Computed values

RPBE ΔSCF on r²SCAN+rVV10 geometries predicts that a surface W atom (bonded to 10 W, and to C of the adsorbate; level with the adsorbate-free surface's top heavy atom) beside the adsorbed product of the step GaMe3 → GaMe2* + Me* on pristine tungsten (110) substrate (adsorbed at an areal density of 0.88/nm²) (remark: its lab check passed, but had no case like this; the product may have lower forms) has an E_B(W 4f7/2) (E_F = 0, calibrated to one experimental line) of 31.19 eV and an E_B(W 4f7/2) − E_B(substrate W 4f7/2) of -0.20 eV.